Simulation summary

r²SCAN molecular dynamics run on bare C54-TiSi2(001), recoil ejection of Si from the surface, kick 25° from the outward normal at a random open azimuth to the Si atom, which has 4 Si-Ti and 3 Si-Si bonds to the surface and is outermost, 1.57 nm² cell at 0 K, one trajectory after a recoil of 8.072 eV finished: force pulling the Si back (at 8.53 fs) = 0.96 eV/Å, force pulling the Si back (at 16.09 fs) = 0.83 eV/Å, force pulling the Si back (at 23.94 fs) = 1.48 eV/Å, force pulling the Si back (at 32.19 fs) = 2.32 eV/Å, force pulling the Si back (at 42.73 fs) = 1.89 eV/Å, force pulling the Si back (at 54.36 fs) = 1.55 eV/Å
r²SCAN molecular dynamics run on amorphous SiO2 with 4.1 Si-CH3 per nm², recoil ejection of Si from the surface, kick along the outward normal to the Si atom, which has 4 Si-O bonds to the surface and lies 5.60 Å below the highest atom, 1.45 nm² cell at 0 K, one trajectory after a recoil of 28.22 eV (remark: a learned potential made the glass) finished: force pulling the Si back (at 117.99 fs) = 0.21 eV/Å, force pulling the Si back (at 135.99 fs) = 0.19 eV/Å